Calculations on a surface Cu atom (bonded to 9 Cu, and to Sn of the adsorbate; level with the adsorbate-free surface's top heavy atom; one of 3 alike) beside reacted SnH4 (split into H2Sn (on Cu) and 2 × H (on Cu)) on clean (111) surface of copper (coverage = 1.14/nm2) with PBEsol ΔSCF on r2SCAN+rVV10 geometries (remark: its lab check passed, but had no case like this; other products may be lower) yield a core-level Cu 2p3/2 binding energy (from the Fermi level, calibrated to one measured line) of 932.83 eV and a core-level Cu 2p3/2 binding-energy shift (relative to the substrate's own line) of 0.02 eV. With PBEsol ΔSCF on r2SCAN+rVV10 geometries, we obtain for a surface Cu atom (bonded to O, and to O of the adsorbate; 0.6 Å below the adsorbate-free surface's top heavy atom) beside intact adsorbed MeOH on bare, unpassivated (111) Cu₂O (coverage = 0.81/nm2) (remark: its lab check passed, but had no case like this; another termination may be more stable; the surface is metastable, as it has a lower form; includes a rearrangement of the slab; its calibration, in a metal, may not carry over; less sure for a transition metal in a compound) a core-level Cu 2p3/2 binding energy (from the vacuum level of the adsorbate-free surface, calibrated to one measured line) of 937.68 eV.